DFT results

M06-SX predicts that C₁₆H₁₀HgN₄O₂ (space group #2) (at a pressure of 1 GPa) has a calculated smallest direct gap of 2.883 eV.

RS-DDH predicts that TiGe₂O₆ (space group #162) (cell parameters taken from ZrGe₂O₆) has a calculated smallest direct gap of 3.616 eV.

HSE06+D3 gives CF₄ phase II (at a pressure of 1 GPa) (remark: doubtful: the pseudopotential, basis or grid may have caused an error) a calculated smallest direct gap of 12.17 eV.

SCAN0 predicts that Cu2InAlS2Se2 (space group P1) (at 4.5 GPa) has a calculated smallest direct gap of 2.858 eV.

HSE03 predicts that NaO (space group #64) has a calculated smallest direct gap of 4.385 eV and a hole mass (harmonic mean over directions) of 2.894 m_e.

evGW0@r²SCAN gives C₆H₄ClNO (space group #4) a calculated smallest direct gap of 2.619 eV.

GW (G0W0@PBE) predicts that CsH (space group #221) (+1% biaxial strain parallel to (111)) has a calculated smallest direct gap of 4.429 eV. Measurements on CsH (Fm-3m) find a band gap of 4.4 eV (at zero pressure).

GW (G0W0@r²SCAN) gives Ga4B3As7 (space group R3m) (-2% biaxial strain in the (0001) plane) a calculated smallest direct gap of 1.186 eV.